Simulation summary

Crystal & Symmetry & Functional & Result \\
\hline
C₂₀H₂₆CuN₄O₈ & P-1, no. 2 & HSE06 & computed minimum direct energy gap 3.26 eV \\
Am₂ZnRaO₅ & I4/mcm, no. 140 & HSE06 & computed minimum direct energy gap 2.62 eV \\
Sn₅P₆O₂₄ & R-3, no. 148 & HSE06 & computed minimum direct energy gap 5.64 eV; computed fundamental gap including spin–orbit effects 5.31 eV; computed direct band gap with SOC 5.55 eV \\
CdRbSb & P4/nmm, no. 129 & HSE06 & computed minimum direct energy gap 0.19 eV; computed fundamental gap including spin–orbit effects 0.00 eV \\
PbK₆F₈ & R-3, no. 148 & r2SCAN & computed minimum direct energy gap 5.57 eV; computed fundamental gap including spin–orbit effects 4.91 eV \\
FeRb₂I₄ & P2₁, no. 4 & r2SCAN+U+rVV10 & computed minimum direct energy gap 2.66 eV; computed fundamental gap including spin–orbit effects 2.53 eV \\
ScBiO₃ & R-3, no. 148 & HSE06 & computed minimum direct energy gap 3.42 eV; computed fundamental gap including spin–orbit effects 3.13 eV; computed direct band gap with SOC 3.13 eV \\
Cs₅AsSe₄F₂ & Amm2, no. 38 & HSE06 & computed minimum direct energy gap 2.32 eV; computed fundamental gap including spin–orbit effects 2.30 eV \\